We ran r2SCAN shifted to the HSE06 gap on Pb2SrO2Se (space group P21/m) and found that its refractive index along the b axis at 589 nm is 2.61, its refractive index at 589 nm nearly parallel to a* is 2.82 and its index of refraction at 589 nm for light polarized 9° from the c-axis is 2.87. When OsAg3I2F6 (space group C2/m) is calculated with r2SCAN shifted to the HSE06 gap, the index of refraction at 589 nm for light polarized 14° from the c-axis is 2.08, the refractive index along the b axis at 589 nm is 2.20 and the refractive index for 589 nm light polarised at an angle of 16° to the a-axis is 2.28. When Fe2BaI8 (space group C2/m) is calculated with r2SCAN+U+rVV10 shifted to the HSE06 gap, the refractive index along the b axis at 589 nm is 2.37, the RI at 589 nm (close to the ab-plane normal) is 2.47 and the refractive index for 589 nm light polarised at an angle of 5° to the a-axis is 2.59. When C14H16MnN2O6 (space group P21/c) is calculated with r2SCAN+rVV10 shifted to the HSE06 gap, the index of refraction at 589 nm for light polarized 29° from the c-axis is 1.56, the refractive index along the b axis at 589 nm is 1.85 and the refractive index for 589 nm light polarised at an angle of 16° to the a-axis is 1.85. We ran r2SCAN+rVV10 shifted to the HSE06 gap on C9H16N2O3 (space group P-1) and found that its refractive index for 589 nm light polarised at an angle of 52° to the a-axis is 1.54, its refractive index for 589 nm light polarised at an angle of 38° to the a-axis is 1.67 and its refractive index at 589 nm in a direction 37° from the b axis is 1.69. We ran r2SCAN+U shifted to the HSE06 gap on Sr3Cr2TiO9 (space group C2) and found that its index of refraction at 589 nm for light polarized 41° from the c-axis is 2.51, its refractive index along the b axis at 589 nm is 2.51 and its refractive index for 589 nm light polarised at an angle of 42° to the a-axis is 3.18. We ran r2SCAN+rVV10 shifted to the HSE06 gap on SnRbP (space group P63mc) and found that its refractive index for 589 nm light polarised normal to the c axis is 3.67 and its real part of the refractive index for E ∥ c at 589 nm is 3.12. When ZnEu2BaO5 (space group Pnma) is calculated with r2SCAN shifted to the HSE06 gap, the RI at 589 nm (along a) is 2.18, the refractive index along the b axis at 589 nm is 2.21 and the real part of the refractive index for E ∥ c at 589 nm is 2.13. When HgPdS2 (space group C2/c) is calculated with r2SCAN+rVV10 shifted to the HSE06 gap, the refractive index for 589 nm light polarised at an angle of 33° to the a-axis is 2.80, the refractive index along the b axis at 589 nm is 3.13 and the index of refraction at 589 nm for light polarized 49° from the c-axis is 3.24. We ran r2SCAN shifted to the HSE06 gap on ZnCsH3 (space group P21/c) and found that its refractive index at 589 nm normal to the bc plane is 1.74, its real part of the refractive index for E ∥ c at 589 nm is 1.74 and its refractive index along the b axis at 589 nm is 1.75. When CaCdBr4 (space group C2/m) is calculated with r2SCAN+rVV10 shifted to the HSE06 gap, the refractive index at 589 nm normal to the bc plane is 1.91, the real part of the refractive index for E ∥ c at 589 nm is 1.94 and the refractive index along the b axis at 589 nm is 1.94. We ran r2SCAN+rVV10 shifted to the HSE06 gap on SnBa5Te6 (space group C2/m) and found that its refractive index along the b axis at 589 nm is 2.87, its refractive index for 589 nm light polarised at an angle of 30° to the a-axis is 2.87 and its index of refraction at 589 nm for light polarized 11° from the c-axis is 2.88. When UBa2As3 (space group C2/m) is calculated with r2SCAN+rVV10 shifted to the HSE06 gap, the refractive index at 589 nm nearly parallel to a* is 3.31, the refractive index along the b axis at 589 nm is 3.27 and the index of refraction at 589 nm for light polarized 3° from the c-axis is 3.18. We ran r2SCAN+U shifted to the HSE06 gap on NiAuF6 (space group R-3) and found that its refractive index for 589 nm light polarised normal to the c axis is 2.19 and its real part of the refractive index for E ∥ c at 589 nm is 2.32. When OsLi3O4 (space group P2/c) is calculated with r2SCAN shifted to the HSE06 gap, the refractive index at 589 nm nearly parallel to a* is 2.21, the refractive index along the b axis at 589 nm is 2.36 and the index of refraction at 589 nm for light polarized 6° from the c-axis is 2.44. We ran r2SCAN shifted to the HSE06 gap on Na2Y2O7B2 (space group P21/c) and found that its index of refraction at 589 nm for light polarized 58° from the c-axis is 1.74, its refractive index along the b axis at 589 nm is 1.75 and its refractive index for 589 nm light polarised at an angle of 30° to the a-axis is 1.77.